Computed values

Formula, Space group, Case, Method, Remark, Result
YSc5Ni2Zn4, C2/m, -, r2SCAN, -, calculated density 5.308 g/cc; average nearest-neighbor distance 2.788 Å; unit-cell edge length a 9.377 Å; b lattice parameter 6.568 Å; unit-cell parameter c 7.419 Å; conventional unit cell angle β 108.5 deg
Ti6C3O2, C2/m, -, HSE06, -, heat of formation -1.65 eV atom⁻¹
Pd₄Ni, #139, "(001) surface plane, film thickness 9.3 Å", vdW-DF-cx, -, net magnetization 0.32 μB/atom
MnSn, P6/mmm, "(10-11) surface, 10.6 Å film", PBEsol, -, "near-Fermi-level density of states (DOS, window half-width ≈ 0.2 eV) 0.710 states/eV per atom; spin polarization P close to the Fermi level -36.14 %; maximum local spin moment 3.358 Bohr magnetons"
YZr₂Pt₉, #123, "tungsten-on-zirconium substitution (W_{Zr}), site fraction 1/4", r2SCAN+SOC, -, "near-Fermi-level density of states (DOS, window half-width ≈ 0.4 eV) 0.281 states/eV per atom"
HfMn₂Ga₅, #12, "zirconium-on-hafnium substitution (Zr_{Hf}), site fraction 1/4", r2SCAN+rVV10, doubtful: it includes the strain energy of another functional's geometry, substitution energy -0.45 eV
ScBiGa₄Al₂N₈, #6, -, PBEsol, -, average volume per atom 12.4 Å3/atom
SrLaAsSe, R3m, "Bi substituting for Se, 1 in 7", r2SCAN, -, maximum local spin moment 0.237 Bohr magnetons